adlayer of WCp on W(110), 1.14 nm² surface supercell by rev-vdW-DF2 (remark: not checked against measurements; lies above a mixture of thinner and denser layers in rev-vdW-DF2) → average formation energy per adsorbate with respect to solid W, CH₄ gas and H₂ gas, 1.8 adsorbates/nm² 4.49 eV, average formation energy per adsorbate with respect to solid W, CH₄ gas and H₂ gas, 2.6 adsorbates/nm² 4.35 eV, average formation energy per adsorbate with respect to solid W, CH₄ gas and H₂ gas, 4.4 adsorbates/nm² 5.02 eV
an adlayer of atomic Ti on Si/Ti-terminated Ti5Si3(0001), 1.44 nm² cell by r²SCAN+rVV10//rev-vdW-DF2 (remark: not checked against measurements; lies above a mixture of thinner and denser layers in rev-vdW-DF2; run without spin, with rev-vdW-DF2's change with spin added; the program warned about an electronic state) → average formation energy per adsorbate at a coverage of 12.5 nm⁻², relative to bulk Ti 0.11 eV